DFT results

PBE+D3 gives a 2D slab of Bi3S3SbTe3 (-2% biaxial strain in its plane) (remark: doubtful) an ionization energy of 5.31 eV.
HSE06@PBE predicts that a 2D slab of GeTe (+1.5% biaxial strain in its plane) has an ionization energy of 4.32 eV.
DFT (r2SCAN) predicts that a sheet of MgCdCl4 has an ionization energy of 8.27 eV.
DFT (PBEsol) gives a 2D slab of SSe5Sn2Zr (remark: doubtful) an ionization energy of 5.88 eV.
DFT (PBEsol) gives a 2D slab of ordered Hf0.5Zr0.5S2 (+0.8% uniaxial strain along a shortest lattice vector) an ionization energy of 6.33 eV.
DFT (PBEsol) predicts that a 2D slab of GaS has an ionization energy of 6.32 eV.
DFT (PBE) predicts that a 2D slab of I2Mn (remark: not the ground state) has an ionization energy of 5.50 eV.
WC predicts that a 2D slab of AsScSe2Te (remark: doubtful) has an ionization energy of 6.26 eV.